{"compound": "a 2-atom Zn cluster on Ru(0001), with a quarter layer of O in hcp hollows (2×2)", "system": "unreacted with the surface", "method": "RPBE", "remark": "the same calculation in r2SCAN+rVV10 missed its lab check", "energy of the heaped or upright form relative to the flat-lying form [eV]": 0.41}